| crystal | space group | method | remark | hole effective mass (harmonic mean over directions) [m_e] |
|---|---|---|---|---|
| α-PbO | P4/nmm, tetragonal | rev-vdW-DF2 | doubtful | 2.911 |